Computed values

| crystal | case | theory | remark | Hf(6s) character of the hole left by vertical ionisation [%] | Hf(5d) character of the hole left by vertical ionisation [%] | fraction of the vertically ionized orbital outside the occupied free-atom shells [%] | hole-orbital RMS radius (vertical ionisation) [Å] |
|---|---|---|---|---|---|---|---|
| gaseous HfF(NH2) | name: amidofluorohafnium | ωB97M-V//ωB97X-D3(BJ) | the spin-orbit correction may lower a closed shell slightly too much | 68 | 24 | 6 | 1.8 |